First-principles data

Cu7 Ge1 (Pmmn) | r2SCAN meta-GGA | volume: 12 Å³/atom
(213̄0)-oriented NiAs-type CoAs surface | r²SCAN+rVV10 | surface energy: 1.6 J/m2
Y2HfO5 (Cmcm) | r2SCAN meta-GGA | depth of the self-trapped hole's level: 2.02 eV | hole self-trapping energy: 0.701 eV
Ag8BiGa7O16 (C2/m) | r²SCANh | volume: 13 Å³/atom
Hf2ZnAl5 (Pbam) | r2SCAN meta-GGA | spin polarisation of the current, negative for the minority spin: 0.00 % | lowest plasma frequency of any direction: 5.26 eV | highest plasma frequency of any direction: 5.40 eV | resistivity times mean free path: 14.9 10⁻¹⁶ Ω m² | resistivity times mean free path, along the best axis: 14.6 10⁻¹⁶ Ω m² | resistivity times mean free path, along the worst axis: 15.3 10⁻¹⁶ Ω m²
Bi2 O1 Se2 (P4/nmm) | r²SCAN+D4 | magnetic moment: 0.0 μB/atom
Mg2 Pd1 Sc2 (I4/mmm) | r2SCAN meta-GGA | shear modulus: 36 GPa | Young's modulus: 90 GPa
Mg3Ga2Se6 (R3) | r²SCAN+rVV10 | density: 3.98 g/cm³ | energy above competing phases: 55 meV/atom | cohesive energy: 3.59 eV/atom